gas-phase reaction ZrCl3(NEt2) → ZrCl3 + NEt2 / ωB97M(2)//PBE0-D3(BJ) (remark: not checked against measurements) / enthalpy of bond dissociation at 298 K: 382.5 kJ mol⁻¹
CuAl$_{2}$ intermetallic in I4/mcm, no. 140, O trapped at a vacancy of Cu, O next to 4 Al, including the vacancy's formation, O taken from H2O with release of H2, removed Cu referred to the pure element / r2SCAN+rVV10 on rescaled r2SCAN geometries (remark: not checked against measurements) / energy of solution ΔE$_{sol}$ (ZPE not included): -0.58 eV / impurity solution energy after r2SCAN zero-point correction: -0.81 eV
hydroxylated m-ZrO$_{2}$(-111) slab carrying 4.5 bridging OH per nm², tetrakis(dimethylamido)hafnium adsorbed on a full inhibitor layer of bis(dimethylamino)dimethylsilane (bound by SiMe2(NMe2)2 + H* → SiC4H12N* + C2H7N; 2.3 per nm²), 1.33 nm² cell / HSE06-D3(BJ)//r2SCAN+rVV10 (remark: not checked against measurements; the reference layer relaxed to a lower form) / energy change on adsorption of the intact molecule (negative if bound): -0.64 eV
reaction Mo((CH3)3CN)2Cl2(g) + 1/2 CH3OH(g) → Mo(s) + 2 CH3C(CH3)NH(g) + C2H4(g) + 1/2 CO(g) + 2 HCl(g) / r2SCAN+rVV10//rev-vdW-DF2 (remark: this method missed its lab check, putting depositions too far uphill) / reaction energy (electronic): 4.34 eV / reaction free energy at 200 °C with each gas at 1 bar: 0.97 eV / reaction free energy at 300 °C with each gas at 1 bar: 0.35 eV / reaction free energy at 400 °C with each gas at 1 bar: -0.26 eV